{"compound": "dication [Co(NH2OH)3(H2O)3]²⁺ in water", "system": "octahedral, quartet, ligand bound by 1 O on N and 2 amine N, protonated at O on N ×2 and amine N; ligand, in any protonation state: hydroxylamine", "method": "ωB97M-V/SMD//B3LYP-D4 with 12 explicit outer waters", "total intrinsic atomic orbital charge on the outer waters [e]": 0.32}
{"compound": "[TiCl(OH)2(H2O)3](aq)", "system": "oct., spin mult. 2", "method": "ωB97M-V/SMD//B3LYP-D4 with 12 explicit outer waters", "total intrinsic atomic orbital charge on the outer waters [e]": 0.14}
{"compound": "aqueous [Bi(C3H4N2)2(H2O)6]³⁺", "system": "dodecahedral, singlet, ligand bound by 2 ring N, protonated at ring N ×2; ligand, in any protonation state: imidazole", "method": "ωB97M-V/SMD//B3LYP-D4 with 12 explicit outer waters", "total intrinsic atomic orbital charge on the outer waters [e]": 0.57}
{"compound": "[Au(NH2OH)(OH)](aq)", "system": "linear, singlet, ligand bound by 1 amine N, protonated at O on N; ligand, in any protonation state: hydroxylamine", "method": "ωB97M-V/SMD//B3LYP-D4 with 12 explicit outer waters", "total intrinsic atomic orbital charge on the outer waters [e]": -0.04}
{"compound": "[Pb(C4H3O6)(H2O)2]- (solvent: water)", "system": "square pyramidal, singlet, ligand bound by 1 alcohol O, 1 alcohol OH and 1 carboxyl O, protonated at coordinated alcohol O; ligand, in any protonation state: L-tartrate", "method": "ωB97M-V/SMD//B3LYP-D4 with 12 explicit outer waters", "total intrinsic atomic orbital charge on the outer waters [e]": -0.40}
{"compound": "dication [Zr(C6H4NO2)(OH)(H2O)5]²⁺ in water", "system": "dodecahedral, singlet, ligand bound by 1 carboxyl O and 1 ring N; ligand, in any protonation state: picolinate", "method": "ωB97M-V/SMD//B3LYP-D4 with 12 explicit outer waters", "total intrinsic atomic orbital charge on the outer waters [e]": 0.49}
{"compound": "[La(C3H2O4)(OH)(H2O)6](aq)", "system": "dodecahedral, singlet, ligand bound by 1 carboxyl O; ligand, in any protonation state: malonate", "method": "ωB97M-V/SMD//B3LYP-D4 with 12 explicit outer waters", "total intrinsic atomic orbital charge on the outer waters [e]": -0.12}
{"compound": "[Cu(C6H5N3)2(H2O)2]⁺ in aqueous solution", "system": "tetrahedral, singlet, ligand bound by 2 ring N, protonated at ring N ×2; ligand, in any protonation state: benzotriazole", "method": "ωB97M-V/SMD//B3LYP-D4 with 12 explicit outer waters", "total intrinsic atomic orbital charge on the outer waters [e]": 0.17}
{"compound": "[MoO2(C2HO4)2(C2H2O4)](aq)", "system": "octahedral, singlet, ligand bound by 4 carboxyl O, protonated at carboxyl O ×4; ligand, in any protonation state: oxalate", "method": "ωB97M-V/SMD//B3LYP-D4 with 12 explicit outer waters", "total intrinsic atomic orbital charge on the outer waters [e]": 0.42}
{"compound": "[Ce(C6H6O7)(H2O)6]⁺ in aqueous solution", "system": "capped square antiprismatic, doublet, ligand bound by 1 alcohol OH and 2 carboxyl O, protonated at carboxyl O and coordinated alcohol O; ligand, in any protonation state: citrate", "method": "ωB97M-V/SMD//B3LYP-D4 with 12 explicit outer waters", "total intrinsic atomic orbital charge on the outer waters [e]": 0.37}
{"compound": "aqueous [Ge(C2H3O2)2(OH)3]⁻", "system": "trigonal bipyramidal, singlet, ligand bound by 2 carboxyl O; ligand, in any protonation state: acetate", "method": "ωB97M-V/SMD//B3LYP-D4 with 12 explicit outer waters", "total intrinsic atomic orbital charge on the outer waters [e]": -0.25}
{"compound": "[WF5(H2O)]- (solvent: water)", "system": "octahedrally coordinated, triplet spin state", "method": "ωB97M-V/SMD//B3LYP-D4 with 12 explicit outer waters", "total intrinsic atomic orbital charge on the outer waters [e]": -0.05}
{"compound": "[Ge(C2H4O2)(OH)(H2O)]⁺ in aqueous solution", "system": "trigonal pyramidal, singlet, ligand bound by 1 carboxyl O, protonated at carboxyl O; ligand, in any protonation state: acetate", "method": "ωB97M-V/SMD//B3LYP-D4 with 12 explicit outer waters", "remark": "a species may have a lower form", "total intrinsic atomic orbital charge on the outer waters [e]": 0.29}
{"compound": "[Bi(H2PO4)2(H2O)4]⁺ in aqueous solution", "system": "pentagonal pyramidal, singlet, ligand bound by 2 phosphoryl O, protonated at phosphoryl O ×4; ligand, in any protonation state: phosphate", "method": "ωB97M-V/SMD//B3LYP-D4 with 12 explicit outer waters", "total intrinsic atomic orbital charge on the outer waters [e]": 0.46}
{"compound": "[Au(HSO4)(H2O)](aq)", "system": "linear, singlet, ligand bound by 1 sulfuryl O, protonated at sulfuryl O; ligand, in any protonation state: sulfate", "method": "ωB97M-V/SMD//B3LYP-D4 with 12 explicit outer waters", "remark": "a species often fell apart among outer waters", "total intrinsic atomic orbital charge on the outer waters [e]": 0.24}
{"compound": "aqueous [WO3(C2H3NO2)(H2O)]²⁻", "system": "octahedral, singlet, ligand bound by 1 O on N and 1 carbonyl O; ligand, in any protonation state: acetohydroxamate", "method": "ωB97M-V/SMD//B3LYP-D4 with 12 explicit outer waters", "total intrinsic atomic orbital charge on the outer waters [e]": -0.55}
{"compound": "[Ir(C2O4)(H2O)4]⁺ in aqueous solution", "system": "octahedral, singlet, ligand bound by 2 carboxyl O; ligand, in any protonation state: oxalate", "method": "ωB97M-V/SMD//B3LYP-D4 with 12 explicit outer waters", "total intrinsic atomic orbital charge on the outer waters [e]": 0.55}
{"compound": "[Cr(NO3)(OH)(H2O)4]⁺ in aqueous solution", "system": "octahedral, quartet, ligand bound by 1 O; ligand, in any protonation state: nitrate", "method": "ωB97M-V/SMD//B3LYP-D4 with 12 explicit outer waters", "total intrinsic atomic orbital charge on the outer waters [e]": 0.39}
{"compound": "aqueous [Zn(CH2N5)2(OH)(H2O)]⁻", "system": "tetrahedral, singlet, ligand bound by 2 ring N; ligand, in any protonation state: 5-aminotetrazolate", "method": "ωB97M-V/SMD//B3LYP-D4 with 12 explicit outer waters", "total intrinsic atomic orbital charge on the outer waters [e]": -0.43}
{"compound": "aqueous [Ce(CO3)(H2O)7]⁺", "system": "capped square antiprismatic, doublet, ligand bound by 2 O; ligand, in any protonation state: carbonate", "method": "ωB97M-V/SMD//B3LYP-D4 with 12 explicit outer waters", "total intrinsic atomic orbital charge on the outer waters [e]": 0.19}
{"compound": "aqueous [NiF(H2O)5]²⁺", "system": "octahedral, doublet", "method": "ωB97M-V/SMD//B3LYP-D4 with 12 explicit outer waters", "remark": "a species may have a lower form", "total intrinsic atomic orbital charge on the outer waters [e]": 0.76}
{"compound": "aqueous [Pt(C2H3O2)2(H2O)2]", "system": "square planar, singlet, ligand bound by 2 carboxyl O; ligand, in any protonation state: acetate", "method": "ωB97M-V/SMD//B3LYP-D4 with 12 explicit outer waters", "total intrinsic atomic orbital charge on the outer waters [e]": 0.04}